DFT results

According to r²SCAN, Si replacing Al (SiAl) in AlBN2 (space group P-4m2, tetragonal) (substitution level 1/8) has a unit cell dimension a of 2.807 Å, a cell parameter along the c axis of 4.071 Å, an avg. dopant–NN distance (4 neighbors) of 1.742 Å and a volume change per atom of -0.570 %.

According to PBE, PtSeTe (space group P3m1, trigonal) has a unit cell dimension a of 3.950 Å, a cell parameter along the c axis of 5.182 Å, a calculated density of 9.527 g/cm^3, an average nearest-neighbour interatomic distance of 2.627 Å and a separation of the closest pair of atoms of 2.607 Å.